{"formula": "LiH3As2O7", "sg": "C2/m", "case": "electrons", "xc": "r2SCAN + spin-orbit coupling", "highest power factor over relaxation time (300 K) [×10¹⁰ W/(m K² s)]": 3.0, "highest power factor over relaxation time (600 K) [×10¹⁰ W/(m K² s)]": 8.2, "highest power factor over relaxation time (900 K) [×10¹⁰ W/(m K² s)]": 14}
{"formula": "UB2O6 (uranyl metaborate)", "sg": "C2/c", "case": "conduction-band electrons", "xc": "HSE06 + spin-orbit coupling", "remark": "The electrons are so heavy that they may hop rather than move in bands, which the calculation assumes", "highest power factor over relaxation time (300 K) [×10¹⁰ W/(m K² s)]": 1.6, "highest power factor over relaxation time (600 K) [×10¹⁰ W/(m K² s)]": 1.8, "highest power factor over relaxation time (900 K) [×10¹⁰ W/(m K² s)]": 1.6}
{"formula": "TaON (tantalum oxide nitride)", "sg": "C2/m", "case": "conduction-band electrons", "xc": "r2SCAN + spin-orbit coupling", "highest power factor over relaxation time (300 K) [×10¹⁰ W/(m K² s)]": 13, "highest power factor over relaxation time (600 K) [×10¹⁰ W/(m K² s)]": 30, "highest power factor over relaxation time (900 K) [×10¹⁰ W/(m K² s)]": 46}
{"formula": "GeNaO5Ta", "sg": "C2/c", "case": "conduction-band electrons", "xc": "HSE06 + spin-orbit coupling", "highest power factor over relaxation time (300 K) [×10¹⁰ W/(m K² s)]": 4.6, "highest power factor over relaxation time (600 K) [×10¹⁰ W/(m K² s)]": 15, "highest power factor over relaxation time (900 K) [×10¹⁰ W/(m K² s)]": 26}
{"formula": "Li3LaBi2", "sg": "P-3m1", "case": "holes", "xc": "r2SCAN + spin-orbit coupling", "remark": "The undoped crystal's own electrons and holes change the coefficient by 10 μV/K or more up to 10¹⁹ per cm³ at 300 K, up to 10²⁰ at 600 K and up to 10²⁰ at 900 K, and the second set's often at heavier doping and lower temperature too. Those values, of which some even have their sign reversed, hang on the overlap, and on giving electrons and holes the same relaxation time. r2SCAN can close a real gap. HSE06 gives these bands no gap", "highest power factor over relaxation time (with a coefficient of at least 100 microvolt per K, 300 K) [×10¹⁰ W/(m K² s)]": 4.7, "highest power factor over relaxation time (with a coefficient of at least 100 microvolt per K, 600 K) [×10¹⁰ W/(m K² s)]": 14, "highest power factor over relaxation time (with a coefficient of at least 100 microvolt per K, 900 K) [×10¹⁰ W/(m K² s)]": 33}
{"formula": "bismuth aluminum oxide BiAlO3", "sg": "Pcca", "case": "p-type carriers", "xc": "HSE06 + spin-orbit coupling", "highest power factor over relaxation time (300 K) [×10¹⁰ W/(m K² s)]": 13, "highest power factor over relaxation time (600 K) [×10¹⁰ W/(m K² s)]": 30, "highest power factor over relaxation time (900 K) [×10¹⁰ W/(m K² s)]": 42}
{"formula": "silinaite (NaLiSi2O5·2H2O)", "case": "p-type carriers", "xc": "HSE06 + spin-orbit coupling", "highest power factor over relaxation time (300 K) [×10¹⁰ W/(m K² s)]": 16, "highest power factor over relaxation time (600 K) [×10¹⁰ W/(m K² s)]": 19, "highest power factor over relaxation time (900 K) [×10¹⁰ W/(m K² s)]": 17}
{"formula": "ZnB4O7", "sg": "Cmcm", "case": "electrons", "xc": "r2SCAN + spin-orbit coupling", "highest power factor over relaxation time (300 K) [×10¹⁰ W/(m K² s)]": 3.5, "highest power factor over relaxation time (600 K) [×10¹⁰ W/(m K² s)]": 9.4, "highest power factor over relaxation time (900 K) [×10¹⁰ W/(m K² s)]": 19}
{"formula": "defect chalcopyrite mercury gallium telluride", "case": "conduction-band electrons", "xc": "HSE06 + spin-orbit coupling", "highest power factor over relaxation time (300 K) [×10¹⁰ W/(m K² s)]": 6.9, "highest power factor over relaxation time (600 K) [×10¹⁰ W/(m K² s)]": 21, "highest power factor over relaxation time (900 K) [×10¹⁰ W/(m K² s)]": 40}
{"formula": "silver scandium telluride AgScTe2", "sg": "P-3m1", "case": "conduction-band electrons", "xc": "r2SCAN + spin-orbit coupling", "remark": "The undoped crystal's own electrons and holes change the coefficient by 10 μV/K or more up to 10¹⁸ per cm³ at 300 K, up to 10²⁰ at 600 K and up to 10²⁰ at 900 K, and the second set's often at heavier doping and lower temperature too. Those values, of which some even have their sign reversed, hang on the gap, and on giving electrons and holes the same relaxation time. r2SCAN usually makes a gap too narrow. HSE06 gives these bands a gap of 0.52 eV", "highest power factor over relaxation time (300 K) [×10¹⁰ W/(m K² s)]": 14, "highest power factor over relaxation time (600 K) [×10¹⁰ W/(m K² s)]": 47, "highest power factor over relaxation time (900 K) [×10¹⁰ W/(m K² s)]": 80}
{"formula": "CaN4P2", "sg": "Cc", "case": "conduction-band electrons", "xc": "r2SCAN + spin-orbit coupling", "highest power factor over relaxation time (with a coefficient of at least 100 microvolt per K, 300 K) [×10¹⁰ W/(m K² s)]": 16}
{"formula": "O4SbTa", "sg": "Pnna", "case": "p-type carriers", "xc": "HSE06 + spin-orbit coupling", "highest power factor over relaxation time (300 K) [×10¹⁰ W/(m K² s)]": 13, "highest power factor over relaxation time (600 K) [×10¹⁰ W/(m K² s)]": 27, "highest power factor over relaxation time (900 K) [×10¹⁰ W/(m K² s)]": 37}
{"formula": "barium magnesium bismuth antimonide Ba2MgBiSb", "sg": "Cmc21", "case": "conduction-band electrons", "xc": "HSE06 + spin-orbit coupling", "highest power factor over relaxation time (300 K) [×10¹⁰ W/(m K² s)]": 4.0, "highest power factor over relaxation time (600 K) [×10¹⁰ W/(m K² s)]": 11, "highest power factor over relaxation time (900 K) [×10¹⁰ W/(m K² s)]": 18}
{"formula": "CuAu-ordered GaAs0.5P0.5", "sg": "P-4m2", "case": "p-type carriers", "xc": "r2SCAN + spin-orbit coupling", "highest power factor over relaxation time (300 K) [×10¹⁰ W/(m K² s)]": 10, "highest power factor over relaxation time (600 K) [×10¹⁰ W/(m K² s)]": 35, "highest power factor over relaxation time (900 K) [×10¹⁰ W/(m K² s)]": 67}
{"formula": "NASICON-type O12P3RbSn2", "case": "conduction-band electrons", "xc": "HSE06 + spin-orbit coupling", "highest power factor over relaxation time (300 K) [×10¹⁰ W/(m K² s)]": 2.9, "highest power factor over relaxation time (600 K) [×10¹⁰ W/(m K² s)]": 8.1, "highest power factor over relaxation time (900 K) [×10¹⁰ W/(m K² s)]": 14}
{"formula": "AlCuOSe", "sg": "P4/nmm", "case": "conduction-band electrons", "xc": "HSE06 + spin-orbit coupling", "highest power factor over relaxation time (300 K) [×10¹⁰ W/(m K² s)]": 3.7, "highest power factor over relaxation time (600 K) [×10¹⁰ W/(m K² s)]": 10, "highest power factor over relaxation time (900 K) [×10¹⁰ W/(m K² s)]": 10}